Simulation summary

Within HSE06 on r2SCAN geometries, an In atom (with a share of the trapped electrons; neighbours O at 2.09, 2.12 and 2.16 Å; nearest metal Zn at 3.31 Å; 3.99 Å from the defect) at interstitial H (charge -1; as a hydroxyl; nearest metals Zn at 2.1 Å, Zn at 2.4 Å, In at 2.7 Å, In at 2.8 Å and In at 2.9 Å) in amorphous In-Zn-O with In:Zn = 2:1 (remark: such values missed their lab check, which had only other elements; a learned potential made the glass; it may ionize in a larger cell; metals trap two of the electrons, and in HSE06 such forms are almost never as stable as charge +1) is found to have a C_Q (e²qQ/h) of ¹¹⁵In of 162 MHz and a η (EFG) of 0.50.